Simulation summary

At the GGA-PBEsol level, MoW$_{2}$Nb (space group Pm, monoclinic) (+0.75% uniaxial strain along [100]) shows a D(E) averaged from about 0.2 eV below to about 0.2 eV above E$_{F}$ of 0.423 states/eV per atom and a mean Fermi velocity ⟨v$_{F}$⟩ of 7.502 10⁵ m/s. At the r²SCAN level, VInC$_{2}$ (space group P3m1, trigonal) (-2% uniaxial strain along [0001]) (remark: doubtful) shows a D(E) averaged from about 0.2 eV below to about 0.2 eV above E$_{F}$ of 0.260 states/eV per atom. At the revPBE level, NbTaC$_{2}$ (space group P-6m2, hexagonal) (+0.8% biaxial strain in the (0001) plane) shows a D(E) averaged from about 0.2 eV below to about 0.2 eV above E$_{F}$ of 0.442 states/eV per atom, a mean Fermi velocity ⟨v$_{F}$⟩ of 6.114 10⁵ m/s, a strain energy of 2.693 meV atom⁻¹ and a half-trace of the in-plane stress tensor (compression negative) of 4.085 GPa. According to PW91, BaHg2P2 (space group I4/mmm) has a D(E) averaged from about 0.2 eV below to about 0.2 eV above E$_{F}$ of 0.347 states/eV per atom. At the LDA level, elemental silicon (space group P6$_{3}$/mmc, hexagonal) shows a D(E) averaged from about 0.2 eV below to about 0.2 eV above E$_{F}$ of 0.407 states/eV per atom. According to GGA-PBEsol, CdFeOS (space group R3m) (-1.5% uniaxial strain along [0001], other dimensions held) (remark: doubtful: the average over energy may be far from the value at the Fermi level itself, and can even change the other way) has a D(E) averaged from about 0.2 eV below to about 0.2 eV above E$_{F}$ of 0.699 states/eV per atom. According to PBE+D3(BJ), Sn$_{2}$S$_{2}$SeTe (space group P3m1, trigonal) has a D(E) averaged from about 0.2 eV below to about 0.2 eV above E$_{F}$ of 0.533 states/eV per atom. According to GGA-PBE, MoW$_{2}$GeSi$_{5}$ (space group Cm, monoclinic) (-3% uniaxial strain along [010]) has a D(E) averaged from about 0.2 eV below to about 0.2 eV above E$_{F}$ of 0.112 states/eV per atom, a strain energy of 17.48 meV atom⁻¹ and a longitudinal stress in uniaxial tension (+) or compression (−) of -13.61 GPa. At the LAK level, SnPbNSb (space group P3m1, trigonal) shows a D(E) averaged from about 0.2 eV below to about 0.2 eV above E$_{F}$ of 0.284 states/eV per atom and a mean Fermi velocity ⟨v$_{F}$⟩ of 11.16 10⁵ m/s. At the LDA level, Ni$_{3}$CoGeSi$_{3}$ (space group Pm, monoclinic) shows a D(E) averaged from about 0.2 eV below to about 0.2 eV above E$_{F}$ of 0.267 states/eV per atom. According to rev-vdW-DF2, Ta$_{2}$TiC$_{3}$ (space group P-3m1, trigonal) has a D(E) averaged from about 0.2 eV below to about 0.2 eV above E$_{F}$ of 0.312 states/eV per atom. At the TPSS level, CoRu (space group P2/m, monoclinic) shows a D(E) averaged from about 0.2 eV below to about 0.2 eV above E$_{F}$ of 1.446 states/eV per atom, an electron spin polarization in an energy window around E$_{F}$ of -11.55 % and a maximum spin magnetic moment on a single atom of 1.262 μ_B. According to r²SCAN, Ni$_{2}$FeMn (space group I-4m2, tetragonal) (+1.2% biaxial strain in the (001) plane) (remark: not the ground state) has a D(E) averaged from about 0.2 eV below to about 0.2 eV above E$_{F}$ of 0.413 states/eV per atom, a mean Fermi velocity ⟨v$_{F}$⟩ of 4.744 10⁵ m/s, an electron spin polarization in an energy window around E$_{F}$ of -32.35 % and a maximum spin magnetic moment on a single atom of 3.544 μ_B. According to r²SCAN, Ti$_{2}$SrBaS$_{6}$ (space group P4/mmm, tetragonal) has a D(E) averaged from about 0.2 eV below to about 0.2 eV above E$_{F}$ of 0.185 states/eV per atom. At the GGA-PBE level, Ti3VSi2Ge2 (space group Pmmm) (+1.6% biaxial strain in the (001) plane) (remark: doubtful: the average over energy may be far from the value at the Fermi level itself, and can even change the other way) shows a D(E) averaged from about 0.2 eV below to about 0.2 eV above E$_{F}$ of 0.680 states/eV per atom. According to LAK, Ni3Cu3Sb2 (space group Pmm2) has a D(E) averaged from about 0.2 eV below to about 0.2 eV above E$_{F}$ of 0.505 states/eV per atom. At the GGA-PBEsol level, beta-nickel monoaluminide (-1.5% biaxial strain in the (001) plane) shows a D(E) averaged from about 0.2 eV below to about 0.2 eV above E$_{F}$ of 0.410 states/eV per atom, a mean Fermi velocity ⟨v$_{F}$⟩ of 7.364 10⁵ m/s and a half-trace of the in-plane stress tensor (compression negative) of -1.841 GPa. At the GGA-PBE level, NiCoRuSi$_{6}$ (space group P3m1, trigonal) shows a D(E) averaged from about 0.2 eV below to about 0.2 eV above E$_{F}$ of 0.376 states/eV per atom. At the GGA-PBEsol level, CdSnS$_{2}$ (space group P4/mmm, tetragonal) shows a D(E) averaged from about 0.2 eV below to about 0.2 eV above E$_{F}$ of 0.190 states/eV per atom. At the GGA-PBE level, PtAg3 (space group Pm-3m) shows a D(E) averaged from about 0.2 eV below to about 0.2 eV above E$_{F}$ of 0.284 states/eV per atom and a mean Fermi velocity ⟨v$_{F}$⟩ of 8.539 10⁵ m/s. According to GGA-PBE, Cd$_{3}$CTe (space group Pmmm, orthorhombic) has a D(E) averaged from about 0.2 eV below to about 0.2 eV above E$_{F}$ of 0.243 states/eV per atom. At the revTPSS level, SnCuAuAg (space group P3m1, trigonal) (-3% biaxial strain in the (0001) plane) shows a D(E) averaged from about 0.2 eV below to about 0.2 eV above E$_{F}$ of 0.409 states/eV per atom and a mean Fermi velocity ⟨v$_{F}$⟩ of 9.174 10⁵ m/s. At the r²SCAN level, CuAl (space group P3m1, trigonal) shows a D(E) averaged from about 0.2 eV below to about 0.2 eV above E$_{F}$ of 0.298 states/eV per atom. At the GGA-PBEsol level, RuPd (space group P4/mmm, tetragonal) shows a D(E) averaged from about 0.2 eV below to about 0.2 eV above E$_{F}$ of 1.477 states/eV per atom, a mean Fermi velocity ⟨v$_{F}$⟩ of 4.110 10⁵ m/s, a G$_{VRH}$ of 127.6 GPa, an aggregate Young's modulus Y (VRH) of 331.0 GPa, a C11 of 432.2 GPa and a C12 of 182.8 GPa. According to PBE+SOC, Ni$_{2}$Ta (space group I4/mmm, tetragonal) (+1.5% biaxial strain in the (100) plane) has a D(E) averaged from about 0.2 eV below to about 0.2 eV above E$_{F}$ of 0.501 states/eV per atom and a mean Fermi velocity ⟨v$_{F}$⟩ of 3.722 10⁵ m/s. At the MS2 level, Nb$_{5}$Ta$_{3}$ (space group Pmmm, orthorhombic) shows a D(E) averaged from about 0.2 eV below to about 0.2 eV above E$_{F}$ of 1.441 states/eV per atom. At the r²SCAN level, PdH (space group Fm-3m) shows a D(E) averaged from about 0.2 eV below to about 0.2 eV above E$_{F}$ of 0.228 states/eV per atom and a mean Fermi velocity ⟨v$_{F}$⟩ of 7.930 10⁵ m/s. According to BLYP, Hg$_{2}$SSe (space group P4/mmm, tetragonal) has a D(E) averaged from about 0.2 eV below to about 0.2 eV above E$_{F}$ of 0.463 states/eV per atom and a mean Fermi velocity ⟨v$_{F}$⟩ of 4.681 10⁵ m/s. At the LAK level, Si$_{2}$CGe (space group P3m1, trigonal) (+2.4% uniaxial strain along [11-20]) shows a D(E) averaged from about 0.2 eV below to about 0.2 eV above E$_{F}$ of 0.119 states/eV per atom. According to GGA-PBE, CoIrTi2CuAl5 (space group Pm) has a D(E) averaged from about 0.2 eV below to about 0.2 eV above E$_{F}$ of 0.513 states/eV per atom. According to GGA-PBE, IrCo2NiGe2 (space group P-4m2) (on the lattice of IrPd2NiGe2) has a D(E) averaged from about 0.2 eV below to about 0.2 eV above E$_{F}$ of 1.152 states/eV per atom, an electron spin polarization in an energy window around E$_{F}$ of -77.49 % and a maximum spin magnetic moment on a single atom of 1.450 μ_B. According to PW91, NbTiBa$_{2}$O$_{6}$ (space group P4/mmm, tetragonal) (remark: doubtful: the k-mesh, or the interpolation on it, may be too coarse) has a D(E) averaged from about 0.2 eV below to about 0.2 eV above E$_{F}$ of 0.202 states/eV per atom.